Formula  Case  Method  Remark  Result
Al0.67Sc0.33N (wurtzite), La content 8.33% of cation sites  (0001) film, in-plane biaxial strain 0%, a single quasi-random Al28Sc16La4N48 configuration  GGA-PBEsol  not checked against measurements  a 3.333 Å; c 5.075 Å
beryllium and silicon co-doped AlN, rocksalt phase, at 12.5% and 12.5% of the cation sites, respectively  σ = 0, single SQS configuration, Al36Be6Si6N48  LDA  not checked against measurements  a 3.967 Å
Al-substituted polar orthorhombic Hf0.5Zr0.5O2 with Al on 6.25% of cation sites and 1.56% of the O sites vacant to compensate it  σ = 0, single SQS configuration, Hf15Zr15Al2O63  HSE  not checked against measurements  a 5.252 Å; b-axis lattice constant 5.024 Å; c 5.059 Å
Ca-substituted rutile TiO2 (16-f.u. supercell, 1 Ca_Ti, 1 oxygen vacancy)  lowest arrangement found, stress-free, space group Fmm2, the ideal rutile cell's axes a ≤ b  GGA-PBEsol  not checked against measurements; the rutile cell can't hold a distortion that may lower it  lattice constant a 4.624 Å; b-axis length 4.624 Å; lattice constant c 2.998 Å; volume per formula unit 32.03 Å^3; maximum lattice angle deviation from 90° 1.9 deg